Computed values

HSE (33% exact exchange) defect energies in mass action gives zinc-doped GaAs with a dopant concentration of 10^19.3 cm⁻³, annealed at 400 °C after growth at 600 °C, an anion share of 0.8 and a hydrogen partial pressure of 10^−1 bar (remark: in holes, at the solubility limit) a log₁₀(doping limit/cm⁻³) of 19.44.

VASP (PBEsol with hybrid band edges) gives GaAs containing 10^19.12 Be atoms/cm³, grown at 900 °C and anion richness 0.38 (0 = anion-poor, 1 = anion-rich) (remark: in holes, at the solubility limit) a log₁₀(doping limit/cm⁻³) of 19.97.

VASP (PBEsol) gives 4H-SiC, doped with 10^20.5 cm⁻³ Al, grown at 2200 °C with anion share 1 (remark: in holes, at the solubility limit) a log₁₀(doping limit/cm⁻³) of 20.70.

HSE (33% exact exchange) defect energies in mass action predicts that GaP–GaAs alloy (40% GaAs) doped with Be to 10^19.24 cm⁻³, grown at 1000 °C, anion share 0.65 and a hydrogen partial pressure of 10^−2 bar, with a post-growth anneal at 500 °C (remark: in holes, at the solubility limit) has a log₁₀(doping limit/cm⁻³) of 19.52.

HSE06 defect energies with mass action gives WS2, doped with 10^20.7 cm⁻³ Nb, grown at 1100 °C with anion share 0.7 (remark: in holes, at the solubility limit) a log₁₀(doping limit/cm⁻³) of 20.60.

Our DFT code (r2SCAN) predicts that sodium-doped SnS (10^19.43 cm⁻³) codoped with lead (10^19.4 cm⁻³) and grown at T = 300 °C with anion share 1 (remark: in holes, at the solubility limit) has a log₁₀(doping limit/cm⁻³) of 20.10.

VASP (PBEsol with hybrid band edges) predicts that aluminum-doped 4H-SiC with a doping concentration of 10^18.4 cm⁻³, annealed at 1200 °C after growth at 1700 °C, an anion share of 1 and a hydrogen pressure of 10^−1 bar (remark: hydrogen from H2 or its compound with the anion, whichever gives it the lower chemical potential; in holes, at the solubility limit) has a log₁₀(doping limit/cm⁻³) of 17.19.

VASP (PBEsol with hybrid band edges) predicts that GaSb containing 10^20.25 Zn atoms/cm³, grown at 700 °C and anion richness 0.8 (0 = anion-poor, 1 = anion-rich) (remark: in holes, at the solubility limit) has a log₁₀(doping limit/cm⁻³) of 20.43.

Our DFT code (r2SCAN) gives CdTe containing 10^17.4 As atoms/cm³, grown at 420 °C and anion richness 0.2 (0 = anion-poor, 1 = anion-rich) (remark: in holes, at the solubility limit) a log₁₀(doping limit/cm⁻³) of 18.69.

VASP (PBEsol with hybrid band edges) predicts that a crystal of CuScO$_2$ grown at anion share 0.7, copper share 0 and a temperature of 1100 °C, with magnesium doping of 10^19.85 per cm³ (remark: in holes, at the solubility limit) has a log₁₀(doping limit/cm⁻³) of 18.75.

VASP (PBEsol with hybrid band edges) predicts that sodium-doped SnSe containing 20 mol% SnS, with a dopant concentration of 10^19.5 cm⁻³, grown at 700 °C and anion share 0.85 (remark: in holes, at the solubility limit) has a log₁₀(doping limit/cm⁻³) of 20.41.

Our DFT code (r2SCAN) gives GaAs containing 10^16.6 Zn atoms/cm³, grown at 500 °C and anion richness 1 (0 = anion-poor, 1 = anion-rich) (remark: in holes, at the solubility limit) a log₁₀(doping limit/cm⁻³) of 19.65.

HSE (25% exact exchange in Si, 33% in Ge) defect energies with mass action gives gallium-doped germanium with a dopant concentration of 10^20.25 cm⁻³, grown at 900 °C under a hydrogen partial pressure of 10^0 bar and subsequently annealed at 725 °C (remark: in holes, at the solubility limit) a log₁₀(doping limit/cm⁻³) of 20.72.

HSE (33% exact exchange) defect energies in mass action predicts that GaSb, doped with 10^20.1 cm⁻³ Be, grown at 700 °C with anion share 0.83 (remark: in holes, at the solubility limit) has a log₁₀(doping limit/cm⁻³) of 20.22.

Our DFT code (r2SCAN) predicts that Si_(1−x)Ge_x (x = 5%) doped with 10^19.55 cm⁻³ B and grown at 575 °C (remark: in holes, at the solubility limit) has a log₁₀(doping limit/cm⁻³) of 18.59.

VASP (PBEsol with hybrid band edges) predicts that Ge_(1−x)Si_x (x = 50%) doped with 10^18.7 cm⁻³ Ga and grown at 450 °C (remark: in holes, at the solubility limit) has a log₁₀(doping limit/cm⁻³) of 19.18.

Our DFT code (r2SCAN) gives GaAs with 50% GaSb, doped with 10^19.5 cm⁻³ Be, grown at 550 °C with anion share 0.3 (remark: in holes, at the solubility limit) a log₁₀(doping limit/cm⁻³) of 19.99.

VASP (PBEsol with hybrid band edges) predicts that MoS$_2$–WS$_2$ alloy (10% WS$_2$) doped with Nb to 10^20.6 cm⁻³, grown at 800 °C, anion share 0.7 and a hydrogen partial pressure of 10^−2 bar, with a post-growth anneal at 500 °C (remark: hydrogen from H2 or its compound with the anion, whichever gives it the lower chemical potential; in holes, at the solubility limit) has a log₁₀(doping limit/cm⁻³) of 19.60.

VASP (PBEsol with hybrid band edges) predicts that SnSe containing 10^16.3 Na atoms/cm³, grown at 300 °C and anion richness 1 (0 = anion-poor, 1 = anion-rich) (remark: in holes, at the solubility limit) has a log₁₀(doping limit/cm⁻³) of 19.42.

HSE (33% exact exchange) defect energies in mass action predicts that SnO containing 10^19.05 Na atoms/cm³, grown at 545 °C and anion richness 1 (0 = anion-poor, 1 = anion-rich) (remark: in holes, at the solubility limit) has a log₁₀(doping limit/cm⁻³) of 19.20.

VASP (PBEsol with hybrid band edges) predicts that MoS$_2$ containing 10^15.7 P atoms/cm³, grown at 675 °C and anion richness 1 (0 = anion-poor, 1 = anion-rich) (remark: in holes, at the solubility limit) has a log₁₀(doping limit/cm⁻³) of 11.72.

VASP (PBEsol) gives GaP containing 10^18.95 Be atoms/cm³, grown at 1000 °C and anion richness 0.45 (0 = anion-poor, 1 = anion-rich) (remark: in holes, at the solubility limit) a log₁₀(doping limit/cm⁻³) of 20.49.

HSE06 defect energies with mass action predicts that MoTe$_2$ containing 10^18.4 Sb atoms/cm³, grown at 650 °C and anion richness 0.3 (0 = anion-poor, 1 = anion-rich) (remark: in holes, at the solubility limit) has a log₁₀(doping limit/cm⁻³) of 17.84.

Our DFT code (r2SCAN) predicts that GaSb–AlSb alloy (40% AlSb) doped with Zn to 10^18 cm⁻³, grown at 520 °C, anion share 0.5 and a hydrogen partial pressure of 10^−3 bar, with a post-growth anneal at 350 °C (remark: in holes, at the solubility limit) has a log₁₀(doping limit/cm⁻³) of 20.45.